PtNiSi2 [Pmn21], (100) surface, 5.2 Å film
functional: DFT (PBEsol)
surface energy: 1.9 J/m2

Ga<sub>2</sub>PSb [R3m, rhombohedral], (11-20) surface plane, 6.1 Å film
functional: PET-OMAD-S (machine-learned potential)
surface energy: 0.6 J/m2

rock-salt LaSe [Fm-3m], (110) surface, 12.8 Å film
functional: PET-OMAD-S (machine-learned potential)
surface energy: 0.7 J/m2

AuInTe2 [R3m], (11-20) surface, 9.1 Å film
functional: DFT (PBE)
remark: doubtful: it includes the strain energy of another functional's geometry
surface energy: 0.1 J/m2

scandium gallium carbide (ScGa<sub>3</sub>C<sub>3</sub>) [P-6m2, hexagonal], (11-20) surface plane, 5.1 Å film
functional: DFT (r2SCAN)
surface energy: 0.8 J/m2

WMo<sub>2</sub> intermetallic [Fmmm, orthorhombic], (100) surface plane, 6.3 Å film
functional: DFT (PBEsol)
surface energy: 3.8 J/m2

PdAuSn<sub>8</sub> intermetallic [C222, orthorhombic], (010) surface plane, 5.8 Å film
functional: DFT (PBEsol)
surface energy: 0.4 J/m2

LiCdPtSn intermetallic [F-43m, cubic], (110) surface plane, 9.2 Å film
functional: DFT (r2SCAN)
surface energy: 0.7 J/m2

TiVSi4 [F222], (110) surface, 6.1 Å film
functional: DFT (PBE)
surface energy: 2.3 J/m2

Mg4ZnO5 [C2/m], (100) surface, 4.3 Å film
functional: DFT (PBEsol)
surface energy: 3.0 J/m2

rock-salt cesium iodide, (110) surface plane, 8.3 Å film
functional: DFT (PBE)
surface energy: 0.1 J/m2

GeSnC<sub>2</sub> [R3m, rhombohedral], (11-20) surface plane, 6.8 Å film
functional: PET-MAD-S 1.6 (machine-learned potential)
surface energy: 0.8 J/m2